W2IrPt (space group Pmm2) / MACE-MPA-0 (machine-learned potential) / volume per atom 15.2 A^3/atom